Computed values

Within r2SCAN, Sn3Pb4Se7 in R-3m, rhombohedral (29% unlike-species pairs, R-3m ordering) (remark: doubtful: it includes the strain energy of another functional's geometry) is found to have an energy relative to the R-3m order with 43% unlike pairs of -0.743 meV/atom.